First-principles data

We ran DFT (PBEsol) on the (0001) surface of β-Ge3N4 [P63/m] (7.7 Å film) and found that its mean distance to the nearest neighbour is 1.796 Å, its distance between the film's outermost nuclei is 6.844 Å and its shortest distance between two atoms is 1.725 Å.
We ran DFT (PBEsol) on a (001) film of MoFe2B4 (about 12 Å thick, with Co for the outermost Fe) and found that its mean distance to the nearest neighbour is 1.924 Å, its height between the outermost atoms is 10.69 Å and its distance from a replaced site to the nearest atom of the rest of the film is 1.990 Å.
We ran DFT (PBEsol) on the Ba3Ge2 (100) surface [P4_32_12, No. 96] (12.5 Å film) and found that its mean distance to the nearest neighbour is 3.014 Å, its distance between the film's outermost nuclei is 11.98 Å and its shortest distance between two atoms is 2.536 Å.
When the Cu2InGaO4 (10-10) surface [P-3m1, No. 164] (10.9 Å film) is calculated with DFT (PBEsol), the mean distance to the nearest neighbour is 1.887 Å, the distance between the film's outermost nuclei is 10.45 Å and the shortest distance between two atoms is 1.825 Å.
When a sheet of SnCuO2 [P4mm] (3 layers) is calculated with PBE+D3(BJ), the mean distance to the nearest neighbour is 2.030 Å, the height between the outermost atoms is 9.953 Å and the mean spacing of the layers is 4.213 Å.
When the CdHg2Te3 (010) surface [Imm2, No. 44] (6.9 Å film) is calculated with DFT (PBEsol), the mean distance to the nearest neighbour is 2.770 Å, the distance between the film's outermost nuclei is 4.944 Å and the shortest distance between two atoms is 2.756 Å.
We ran PBE+D3(BJ) on a sheet of Bi2Te2S [R-3m, No. 166] (2 layers) and found that its mean distance to the nearest neighbour is 3.009 Å, its height between the outermost atoms is 16.89 Å and its mean spacing of the layers is 9.847 Å.
We ran DFT (PBEsol) on the FePdNi2 (100) surface [I4/mmm, No. 139] (7.3 Å film) and found that its mean distance to the nearest neighbour is 2.476 Å, its distance between the film's outermost nuclei is 5.613 Å and its shortest distance between two atoms is 2.449 Å.
We ran DFT (r2SCAN) on the AgCu2 (10-10) surface [P-3m1, No. 164] (11.7 Å film) and found that its mean distance to the nearest neighbour is 2.517 Å, its distance between the film's outermost nuclei is 10.05 Å and its shortest distance between two atoms is 2.438 Å.
We ran DFT (PBE) on the double perovskite MgLa2TiO6 (010) surface (5.7 Å film) and found that its mean distance to the nearest neighbour is 2.008 Å, its distance between the film's outermost nuclei is 4.828 Å and its shortest distance between two atoms is 1.837 Å.
We ran DFT (PBEsol) on the CoPtSi4 (11-20) surface [R-3m, No. 166] (3.9 Å film) and found that its mean distance to the nearest neighbour is 2.314 Å, its distance between the film's outermost nuclei is 1.982 Å and its shortest distance between two atoms is 2.269 Å.
When a (001)-oriented surface of ZnS2 (zinc disulfide) [Pa-3, No. 205] (6.0 Å film) is calculated with DFT (PBE), the mean distance to the nearest neighbour is 2.198 Å, the distance between the film's outermost nuclei is 4.382 Å and the shortest distance between two atoms is 2.100 Å.
We ran DFT (PBEsol) on the D019 yttrium trialuminide (0001) surface (4.6 Å film) and found that its mean distance to the nearest neighbour is 2.752 Å, its distance between the film's outermost nuclei is 2.337 Å and its shortest distance between two atoms is 2.696 Å.
We ran DFT (PBEsol) on the MgAg2 (001) surface [Cmcm, No. 63] (4.8 Å film) and found that its mean distance to the nearest neighbour is 2.816 Å, its distance between the film's outermost nuclei is 2.663 Å and its shortest distance between two atoms is 2.798 Å.
We ran DFT (PBE) on the (11-20) surface of HfGa [P-6m2] (7.8 Å film) and found that its mean distance to the nearest neighbour is 2.843 Å, its distance between the film's outermost nuclei is 5.966 Å and its shortest distance between two atoms is 2.805 Å.
We ran DFT (PBEsol) on the Cd2HgF6 (100) surface [Immm, No. 71] (5.8 Å film) and found that its mean distance to the nearest neighbour is 2.296 Å, its distance between the film's outermost nuclei is 3.898 Å and its shortest distance between two atoms is 2.266 Å.
We ran DFT (PBE) on the (110) surface of Ti2CN [P4/mmm] (10.7 Å film) and found that its mean distance to the nearest neighbour is 2.079 Å, its distance between the film's outermost nuclei is 8.706 Å and its shortest distance between two atoms is 2.002 Å.
When a sheet of Cr2I5Br is calculated with DFT (PBEsol), the mean distance to the nearest neighbour is 2.615 Å, the height between the outermost atoms is 3.149 Å, the lattice constant a is 6.804 Å, the lattice constant b is 11.55 Å, the mean distance from I to its 2 nearest neighbours is 2.685 Å and the mean distance from Br to its 2 nearest neighbours is 2.500 Å.
We ran DFT (PBEsol) on a (001) film of MoCo2B4 (about 12 Å thick, with Mn for the outermost Co) and found that its mean distance to the nearest neighbour is 1.937 Å, its height between the outermost atoms is 10.77 Å and its distance from a replaced site to the nearest atom of the rest of the film is 2.022 Å.
We ran DFT (PBE) on the InGa2As3 (010) surface [Imm2, No. 44] (6.2 Å film) and found that its mean distance to the nearest neighbour is 2.513 Å, its distance between the film's outermost nuclei is 4.810 Å and its shortest distance between two atoms is 2.482 Å.
We ran DFT (PBEsol) on the MgCd4Se3Te2 (11-20) surface [R3m, No. 160] (4.4 Å film) and found that its mean distance to the nearest neighbour is 2.592 Å, its distance between the film's outermost nuclei is 3.024 Å and its shortest distance between two atoms is 2.503 Å.
When the Nb2GeSe (100) surface [Imm2, No. 44] (3.4 Å film) is calculated with DFT (PBE), the mean distance to the nearest neighbour is 2.578 Å, the distance between the film's outermost nuclei is 4.708 Å and the shortest distance between two atoms is 2.520 Å.
We ran DFT (PBE) on the (100) surface of LaNiZnSi [Cmmm] (8.3 Å film) and found that its mean distance to the nearest neighbour is 2.543 Å, its distance between the film's outermost nuclei is 6.647 Å and its shortest distance between two atoms is 2.314 Å.
When the (100) surface of ScNi2Si2 [I4/mmm] (3.8 Å film) is calculated with DFT (PBE), the mean distance to the nearest neighbour is 2.306 Å, the distance between the film's outermost nuclei is 2.440 Å and the shortest distance between two atoms is 2.231 Å.
We ran DFT (r2SCAN) on the ReSTe (001) surface [F-43m, No. 216] (5.0 Å film) and found that its mean distance to the nearest neighbour is 2.456 Å, its distance between the film's outermost nuclei is 3.349 Å and its shortest distance between two atoms is 2.301 Å.
When the MnP-type nickel germanide (001) surface (8.6 Å film) is calculated with DFT (PBEsol), the mean distance to the nearest neighbour is 2.331 Å, the distance between the film's outermost nuclei is 7.473 Å and the shortest distance between two atoms is 2.320 Å.
When the (010) surface of CdHgZnTe3 [Cm] (6.9 Å film) is calculated with DFT (PBE), the mean distance to the nearest neighbour is 2.712 Å, the distance between the film's outermost nuclei is 5.070 Å and the shortest distance between two atoms is 2.614 Å.
We ran DFT (PBE) on the PdNiBi2 (10-10) surface [P-3m1, No. 164] (7.4 Å film) and found that its mean distance to the nearest neighbour is 2.697 Å, its distance between the film's outermost nuclei is 5.884 Å and its shortest distance between two atoms is 2.692 Å.
When a (100) film of CoAl6 (about 9 Å thick ({310} on the underlying cubic axes), with Fe for the outermost Al) is calculated with DFT (PBE), the mean distance to the nearest neighbour is 2.473 Å, the height between the outermost atoms is 6.314 Å and the distance from a replaced site to the nearest atom of the rest of the film is 2.380 Å.
When the C54-titanium disilicide (100) surface (6.0 Å film) is calculated with DFT (PBEsol), the mean distance to the nearest neighbour is 2.471 Å, the distance between the film's outermost nuclei is 4.678 Å and the shortest distance between two atoms is 2.436 Å.
When the Ru2IrCo (100) surface [I4/mmm, No. 139] (3.7 Å film) is calculated with DFT (PBE), the mean distance to the nearest neighbour is 2.441 Å, the distance between the film's outermost nuclei is 1.717 Å and the shortest distance between two atoms is 2.428 Å.
When the Sc2YN3 (10-10) surface [P-3m1, No. 164] (5.6 Å film) is calculated with DFT (PBEsol), the mean distance to the nearest neighbour is 2.021 Å, the distance between the film's outermost nuclei is 4.151 Å and the shortest distance between two atoms is 1.978 Å.